DFT results

We ran r2SCAN on a (10-10) film of CoSn (about 10 Å thick, with Si for the outermost Sn) (remark: doubtful: the cell isn't fully relaxed) and found that its work function is 4.6 eV.

When a (100) film of BaMnFeP₂ (ca. 8 Å thick, outermost manganese exchanged for vanadium) is calculated with r2SCAN (remark: doubtful), the work function is 3.5 eV.

We ran HSE06 on a (0001)-oriented trigonal Fe₂Ga₃ surface [P3̄m1] (4.9 Å slab) and found that its work function is 4.6 eV.

We ran HSE06 on a (110)-oriented tetragonal Sr₅CaZn₄ surface [P4/mmm] (10.9 Å slab) and found that its work function is 2.7 eV.

We ran TASK on a (010)-oriented orthorhombic TeSe surface [P2₁2₁2₁] (9.9 Å slab) (remark: doubtful) and found that its work function is 4.8 eV.

When a (112̄0)-oriented trigonal Cu₂AsCl surface [P3m1] (10.0 Å slab) is calculated with r2SCAN, the work function is 5.3 eV.

When the (0001) surface of RhZn2Ga [P63/mmc] (7.9 Å film) is calculated with r2SCAN, the work function is 4.3 eV.

We ran PBEsol on a (11-20) film of LaAuAs (thickness: approx. 9 Å, indexing: ordered cell, substitution: Ag for outermost Au) and found that its work function is 3.8 eV.

We ran N12 on a (001) film of Cr₂Rh₅ (~10 Å thick ({11-23} of the parent hexagonal lattice)) and found that its work function is 4.1 eV.

We ran PBEsol on a (010)-oriented orthorhombic SrMgAgAl₂ surface [Imm2] (4.5 Å slab) and found that its work function is 3.1 eV.

We ran HSE06 on the (110) surface of Fe4PdNi5 [Pmmm] (4.1 Å film) and found that its work function is 4.6 eV.

We ran MS-B86bl on a (100) film of Ta₂WTiC₄ (ca. 9 Å thick, outermost titanium exchanged for zirconium) and found that its work function is 3.2 eV.

When the (100) surface of Ga2SbS4 [I4/m] (10.8 Å film) is calculated with rMS-RPBEl, the work function is 5.5 eV.

When a (110) film of Pt₃Pd₂ (~8 Å thick ({100} of the parent cubic lattice), outermost Pd replaced by Cu) is calculated with r2SCAN, the work function is 5.3 eV.

We ran LDA on the (001) surface of Tl2HgSiTe4 [I-42m] (17.5 Å film) and found that its work function is 5.3 eV.

When a (112̄0)-oriented rhombohedral Ta₂AlC surface [R3m] (7.7 Å slab) is calculated with r²SCAN+D3(BJ)-ATM+SOC, the work function is 3.7 eV.

When a (100)-oriented tetragonal uranium disilicide surface [I4₁/amd] (5.8 Å slab) is calculated with BEEF-vdW, the work function is 3.9 eV. Experiment gives USi2 (phase not stated) a work function of 3 eV (thermionic emission).

We ran r2SCAN on the (010) surface of La6BiSe5 [C2/m] (19.5 Å film) and found that its work function is 2.2 eV.

We ran vdW-DF-cx on a (100)-oriented tetragonal Ti₂Ru surface [I4/mmm] (6.1 Å slab) and found that its work function is 3.1 eV.

When the (101) surface of Pd3Cu2 [P4/mmm] (10.8 Å film) is calculated with r2SCAN, the work function is 4.8 eV.

When a (100)-oriented tetragonal Pt₃In surface [I4/mmm] (8.1 Å slab) is calculated with BLYP, the work function is 4.7 eV.

When a (010)-oriented orthorhombic Ca₂AuGa surface [Amm2] (6.1 Å slab) is calculated with HISS, the work function is 3.2 eV.

When a (110)-oriented tetragonal SrAg₂Al₂ surface [P4/nmm] (6.6 Å slab) is calculated with r²SCAN+SOC, the work function is 3.5 eV.

We ran HISS on a (110) film of MgSc₂Ir (thickness: approx. 9 Å, indexing: ordered cell, substitution: Ru for outermost Ir) and found that its work function is 3.7 eV.

When a (110)-oriented tetragonal TaPd surface [P4/mmm] (3.9 Å slab) is calculated with AM05, the work function is 3.8 eV.

We ran r²SCAN+SOC on a (110)-oriented tetragonal BaPdP surface [I4₁md] (12.4 Å slab) and found that its work function is 3.0 eV.

We ran PBEsol on the (100) surface of BaPtPdIn2 [P4/nmm] (7.1 Å film) (remark: doubtful: the cells may differ in a second way, such as a distortion that only some of them made, so their differences needn't come from the stated change) and found that its work function is 3.6 eV.

When a (100)-oriented tetragonal Ti₄CrGa₃ surface [I4/mmm] (10.7 Å slab) is calculated with r2SCAN, the work function is 4.5 eV.

We ran r²SCAN+rVV10 on a (110)-oriented elemental gallium-III surface (10.0 Å slab) and found that its work function is 4.4 eV. Experimentally, Ga (Cmce) has a work function of 4.32 eV (polycrystal, photoelectric effect).

When a (100)-oriented orthorhombic Fe₅Ir surface [Cmmm] (4.0 Å slab) is calculated with r2SCAN, the work function is 4.9 eV.

When a (101̄0)-oriented hexagonal FeAl₆Ge₂ surface [P6̄2m] (11.7 Å slab) is calculated with HSE06, the work function is 3.9 eV.

We ran r2SCAN on a sheet of rhombohedral ScIn₂Se₄ [R3̄m] (2 layers thick) and found that its work function is 3.9 eV.